Computed values

LaRu<sub>2</sub>Ge<sub>2</sub> (lanthanum ruthenium germanide) (space group I4/mmm), +1% isotropic strain within the (110) plane | MACE-MPA-0 (machine-learned potential) | lowest zone-centre optic mode frequency (negative when imaginary): 69.60 cm⁻¹
wurtzite GaN (space group P63mc), +2.4% biaxial strain in the (10-10) plane | PET-OMAD-S+D3(BJ) (machine-learned potential) | lowest zone-centre optic mode frequency (negative when imaginary): 129.8 cm⁻¹
TiAl intermetallic (space group Cmmm), cell parameters taken from MoAl | DFT-PBEsol | lowest zone-centre optic mode frequency (negative when imaginary): 129.1 cm⁻¹
CsCl-type CsAu, uniaxial [110] strain of -1% | DFT-PBE | lowest zone-centre optic mode frequency (negative when imaginary): 46.02 cm⁻¹ | average high-frequency dielectric constant: 5.003